Simulation summary

HSE06 predicts that the •Si≡C3 defect near the SiO$_2$/4H-SiC(1$\bar{1}$00) interface (0.2 Å into the 4H-SiC from interface 1, total charge 0, reaction: Si• + H2 → Si-H + H) (remark: one path at one site in one model; a doubtful saddle; no saddle lies above both ends; this method missed its lab check) has an energy of the transition state relative to the neutral dangling bond alone and H2 in the gas of 0.99 eV.
r2SCAN gives an O atom (bonded to 2 In and 1 Ga at 1.87 to 2.23 Å) in amorphous 5:1:6 indium-gallium-zinc oxide (sample 4, generated by quenching, no defect introduced) (remark: such values missed their lab check; a learned potential made the glass) a quadrupole coupling C_Q of ¹⁷O of 5.07 MHz and a field-gradient asymmetry η of 0.50.
r2SCAN gives the polar o-phase of HfO$_2$ (Pca2₁) ((011) layer strained biaxially by +2%, no domain walls, long axis as 1 and polarization direction as 3, fluorite taken as the nonpolar reference) (remark: not checked against measurements) an elastic constant C11 of 247 GPa, an elastic constant C22 of 380 GPa, an elastic constant C33 of 380 GPa, an elastic constant C23 of 112 GPa, an elastic constant C13 of 54 GPa and an elastic constant C12 of 89 GPa.
r²SCAN+rVV10 gives CoCp(CO)2 adsorbed on bare Rh(111) (molecular adsorption, coverage 1.01 nm⁻²) (remark: at best metastable, as a reacted form is lower in r2SCAN+rVV10) a deformation energy of the surface of 0.29 eV, a deformation energy of the adsorbate of 2.45 eV, an interaction energy of the deformed adsorbate and surface of -6.01 eV and a nonlocal dispersion term of the adsorption energy of -0.84 eV.
ωB97X-D3(BJ) predicts that gaseous GaMe3(C2H4) (name: (ethylene)trimethylgallium) has a zero-point energy of 4.384 eV.
transition-state theory on optB88-vdW//r²SCAN+rVV10 (no better than guessing on published processes) gives the initial uptake of MoO2Cl2 after the inhibitor pyridine (100 Pa; a full layer wherever it stays) on adsorbate-free Mo(110) paired with hydroxylated monoclinic-phase ZrO$_2$($\bar{1}$11) bearing 4.5 bridging OH per square nanometre (P$_{prec}$ = 10 Pa) (remark: r2SCAN+rVV10 missed its lab check on sticking probabilities; first steps on ideal surfaces, not a film's selectivity; this approach missed its lab check on selectivity; uptake on Mo(110) is rough; uptake on ZrO2 may be too high) a log10 of the uptake rate on Mo(110) over that on ZrO2 (250 °C) of -3.1, a log10 of the uptake rate on Mo(110) over that on ZrO2 (400 °C) of -3.5 and a log10 of the uptake rate on Mo(110) over that on ZrO2 (550 °C) of -3.7.
DD-PBE0 gives the N-for-O substitution in amorphous In-Ga oxide with 2 In to every 1 Ga (O site originally coordinated by four In atoms at 2.08, 2.14, 2.15 and 2.40 Å) (remark: a learned potential made the glass; not checked against measurements, and a related check on crystals missed; a single hole may be bound too weakly; one site in one model) a transition level below conduction band (+1/0) of 1.56 eV, a transition level below conduction band (0/-1) of 0.93 eV, a transition level above valence band (+1/0) of 1.76 eV and a transition level above valence band (0/-1) of 2.38 eV.
r²SCAN+rVV10 predicts that an O atom (in OS; bonded to S, and to Ru of the surface) of reacted SOCl2 (split into OS (on Ru) and 2 × Cl (on Ru)) on clean Ru(0001) surface (adsorption density 0.99 nm⁻²) (remark: other products may be lower) has a bond length O-S of 1.61 Å, a bond length O-Ru (to the surface) of 2.05 Å and a height above the adsorbate-free surface's top heavy atom of 2.0 Å.
r²SCAN+rVV10//rev-vdW-DF2 predicts that NH$_3$(ads) → NH$_2$(ads) + H(ads) on Ni-terminated δ-Ni$_2$Si(100) (axes b < a < c) (remark: the same calculation in rev-vdW-DF2 missed its lab check) has an activation barrier from the adsorbed reactant of 1.52 eV and an energy of the transition state relative to the gas-phase reactant of 0.15 eV.
rev-vdW-DF2 gives the band of the antisymmetric C-H stretch of CH3 bonded to C (6 modes per cell) at the reacting site after the step O-H* + Hf(NEtMe)4 → O-Hf(NEtMe)3* + HNEtMe on a-SiO$_2$ (4.1 OH/nm²) (1.5 nm² supercell) (remark: one small patch, and a learned potential made the glass; the product may have lower forms) a mean length of the stretching bonds of 1.102 Å.
PBEsol predicts that AlAs in F$\bar{4}$3m, #216 (tensile loading in the [100] direction, uniaxial stress state) has a true tensile stress (at 1% tensile strain) of 0.74 GPa, a true tensile stress (at 2.5% tensile strain) of 1.88 GPa, a true tensile stress (at 5% tensile strain) of 3.97 GPa, a true tensile stress (at 7.5% tensile strain) of 6.18 GPa, a true tensile stress (at 10% tensile strain) of 8.52 GPa and a true tensile stress (at 12.5% tensile strain) of 10.9 GPa.
PBEsol predicts that a Ta-on-Sc substitution in L12 Al$_3$Sc in Pm$\bar{3}$m, #221 (remark: not checked against measurements) has a relaxation volume of -6.8 Å³, a slope of the formation energy with tensile biaxial strain in the (001) plane of 61 meV/% and a slope of the formation energy with tensile strain under uniaxial stress along [100] of 25 meV/%.